Simulation summary

We ran optB86b-vdW on LiGaSe2 (space group Pmn21) and found that its calculated energy band gap is 0.75 eV. When LiGaSe2 (Pna21) is measured, the band gap is 3.57 eV.

We ran DFT (r2SCAN) on AuGaSe₂ (space group P3m1) and found that its electronic density of states near the Fermi level (within about 0.2 eV) is 0.231 states/eV per atom and its mean Fermi velocity ⟨vF⟩ is 3.756 10⁵ m/s.